Pd3CuIn2 (P4/mmm) | rev-vdW-DF2 | density of states within about 0.2 eV of the Fermi level: 0.385 states/eV per atom
(0001)-oriented Ir3V surface (No. 194), 8.6 Å thick film | r2SCAN+SOC | density of states within about 0.2 eV of the Fermi level: 0.819 states/eV per atom
Zn2ZrY (No. 123) | r2SCAN+SOC | density of states within about 0.2 eV of the Fermi level: 0.737 states/eV per atom | mean Fermi velocity: 2.589 10⁵ m/s
CoZrHfAs (No. 11) | mBEEF | density of states within about 0.2 eV of the Fermi level: 0.689 states/eV per atom